Simulation summary

Cd4Sn3GeAs8 (C2) | PET-MAD-S 1.6 (machine-learned potential) | V/N: 28 A^3/atom